crystal, space group, system, functional, remark, result
rutile O2Ti, P42/mnm, "V_{Ti} center, charge -1, spin 1/2, about C1 symmetry, nucleus: O with 3 Ti at 1.95 to 1.97 Å, 3.45 Å from the atom with the most spin", DD-PBE0 on HSE06 geometries, this charge is never the stable one; the state is in doubt, ¹⁷O Fermi contact term -5.56 MHz; anisotropic ¹⁷O hyperfine coupling constant b (A∥ = a + 2b) -3.59 MHz; quadrupolar coupling constant χ of oxygen-17 1.63 MHz; Voronoi spin population of the atom 0.020 electrons
Ru, P63/mmc, "molybdenum impurity atom on the (0001) facet, B ledge (close-packed, triangular-microfacet riser) in an alternating A/B step train on the (01-19) vicinal plane, not reconstructed, 10.5 Å mean terrace width, one Mo for each 8.1 Å of ledge, fcc-hollow molybdenum adatom on the terrace", PBEsol, -, Mo magnetic moment 0.0 μB
"NH2/NH-terminated a-Si3N4 (4.3 NH2 nm⁻², 4.3 NH nm⁻²)", -, "etch step (*N)2(*NH)Si(NH2) + HF(g) → (*N)2(*NH)SiF + NH3(g) (HF replacing NH2), initial coordination shell of the reacting Si: 4 N at 1.71, 1.71, 1.81 and 1.85 Å, scissile bond 1.71 Å, supercell area 1.16 nm²", r²SCAN+rVV10, "one patch of a glass that a learned potential made; one site of one small amorphous model; the surface is metastable, as it has a lower form", highest occupied orbital energy of the initial slab on the absolute vacuum scale -4.52 eV; slab LUMO energy vs. vacuum before the reaction step -0.78 eV
alpha-quartz O2Si, P3221, "Au_{Si} center, μ_tot(q = +1) = 2 μB, μ_tot(q = 0) = 1 μB", HISS, such values missed their lab check, "Franck–Condon relaxation energy in charge state +1 after a vertical transition from charge state 0 1.00 eV; dimensionless Huang–Rhys coupling constant S for the defect relaxing in charge state +1 from its charge 0 geometry 26; ħω_eff, charge state q = +1, along the +1/0 configuration coordinate 29 meV; Franck–Condon relaxation energy in charge state 0 after a vertical transition from charge state +1 1.23 eV; dimensionless Huang–Rhys coupling constant S for the defect relaxing in charge state 0 from its charge +1 geometry 30; ħω_eff, charge state q = 0, along the +1/0 configuration coordinate 33 meV"
saturated AlN(10-10) with one Al–NH2 bond per topmost Al and one N–H bond per topmost N, -, "band of the symmetric C-H stretch of CH3 bonded to N (5 modes per cell) at the reacting site after the step N-H* + Hf(NMe2)4 → N-Hf(NMe2)3* + HNMe2, computational cell 0.9 nm² in area", r²SCAN+rVV10, noisy force constants; the product may have lower forms, ω_harm (intensity-weighted mean) 2907 cm^-1; anharmonic frequency (Morse estimate) 2774 cm^-1; vibrational wavenumber in the harmonic approximation with hydrogen exchanged for deuterium 2091 cm^-1
amorphous InGaZnO4 (cooled at 270 K/ps), -, "Zn atom (neighbours O at 2.06, 2.08, 2.26 and 2.31 Å; H at 1.67 Å; nearest metal Zn at 3.14 Å; 1.67 Å from the defect) at an O vacancy holding two H (charge 0; as two H on metals; the missing O was bonded to 2 In and 2 Zn; nearest metals Zn at 1.8 Å, Zn at 2.0 Å, In at 2.2 Å, Ga at 3.4 Å and Ga at 3.5 Å)", r2SCAN, such values missed their lab check; a learned potential made the glass; includes a lasting rearrangement of the glass, ⁶⁷Zn quadrupole coupling C_Q (eQV_zz/h) -18.7 MHz; asymmetry parameter η of the electric field gradient tensor 0.39
diamond cubic Si, Fd-3m, "O_{Si} center, charge 0, atom: Si with 4 Si at 2.34 to 2.35 Å, 3.2 Å from the defect", HSE06 ΔSCF on r²SCAN geometries, such values missed their lab check; one k-point can split like atoms by about 0.3 eV; the frozen core may make Si's shifts 10 to 20% too large, Si 2p core-level binding energy shift from the defect-free crystal -0.13 eV
a-HfO2 slab with 6.7 surface OH per nm², -, "tetrakis(dimethylamido)hafnium adsorbed on a full inhibitor layer of butylphosphonic acid (bound by BuPO3H2 + OH* → PC4H10O3* + H2O; 3.3 per nm²), 1.19 nm² of surface per supercell", transition-state theory on r²SCAN+rVV10, not checked against measurements; one patch of a glass that a learned potential made; with estimated vibrations, "Ea(molecular desorption, 250 °C) in the Arrhenius rate law 0.67 eV; log10 of the prefactor of molecular desorption in s⁻¹ at 250 °C 19.1; decadic logarithm of the molecular desorption rate constant in s⁻¹ at 150 °C 11.1; decadic logarithm of the molecular desorption rate constant in s⁻¹ at 250 °C 12.6"
gas-phase dissociative ionization e⁻ + InMe3(NH3) → InMe3⁺ + NH3 + 2 e⁻, -, -, CCSD(T)//ωB97X-D3(BJ), not checked against measurements, 0 K thermochemical threshold energy 8.73 eV
the aqueous half-reaction [Co(NO3)(H2O)5]²⁺ + e⁻ ⇌ [Co(NO3)(H2O)5]⁺, -, "ligand, in any protonation state: nitrate", ωB97M-V/SMD//B3LYP-D4 with 12 explicit outer waters, the method's mean absolute error on like measurements is 0.19 V, standard reduction potential on the SHE scale 1.82 V
GaAs (F-43m) with Sn on 3.12% of the Ga sites (6.9×10²⁰ cm⁻³), -, "periodic array of neutral dopants, at the undoped r2SCAN lattice", r2SCAN, "not checked against measurements; rough, as the carriers share unlike valleys", calculated shift in band-gap energy when only the dopants' lattice strain is included -0.108 eV
"Sc-doped wurtzite AlN with Sc on 50% of cation sites, confined to alternate (0001) planes", -, "mechanically free, Al24Sc24N48 cell, lowest of the unconstrained pathways found for reversing the polarization of 48 formula units", HSE06 on r²SCAN+rVV10 geometries, -, calculated energy band gap (at the transition state) 2.99 eV
substitutional Ru on the Al sublattice at the Σ7 (321)/[-111] STGB in CsCl-type RuAl, -, "Al site at 2.2 Å from the GB plane, 1 antisite/1.00 nm²", r2SCAN, not checked against measurements, "segregation energy E_seg (zero: solute substituting in bulk RuAl, negative: bound) 0.07 eV"
self-trapped holes (a peroxide at charge +2) in amorphous In-Ga-Zn oxide (In:Ga:Zn = 2:1:1), -, "on atoms within a few Å of an O site at the top of the valence band, originally bonded to Zn at 1.92 Å, Zn at 1.98 Å, Zn at 2.09 Å, In at 2.13 Å, Fermi level at the conduction band minimum, against the perfect film", HSE06, "a learned potential made the glass; not checked against measurements, and a related check on crystals missed; one site in one model", formation energy in charge state +2 3.04 eV
amorphous In-Ga-Zn-O (In:Ga:Zn = 3:2:1), -, "O atom (bonded to 3 In and 1 Ga; 2.97 Å from the defect) at an O vacancy holding one H (charge +1; as H on metal; the missing O was bonded to 2 In and 2 Ga; nearest metals In at 2.0 Å, Ga at 2.3 Å, In at 2.3 Å, Ga at 2.4 Å and In at 2.9 Å)", r2SCAN, such values missed their lab check; a learned potential made the glass, C_Q (e²qQ/h) of ¹⁷O 1.97 MHz; asymmetry parameter η of the electric field gradient tensor 0.76
gas-phase reaction RuOF4 → RuF4 + O, -, -, r²SCAN-D4//PBE0-D3(BJ), not checked against measurements, ΔrH(298 K) 372.4 kJ/mol